Calculated properties

Compound	System	Theory	Remark	Added lattice thermal resistivity Δ(1/κ_L) at 300 K [m K/kW]
beta-silicon nitride	S(N), site: N 2c (3-fold axis), charge state: -1, 1E20 defects/cc, w/o free-carrier scattering, directional avg.	PBEsol (partly with r2SCAN force constants) + T-matrix and Boltzmann transport	the same calculation in r2SCAN missed its lab check on dopants that give free carriers; the defect's scattering is probably a little low; this method makes the pure crystal's conductivity far too high	5.9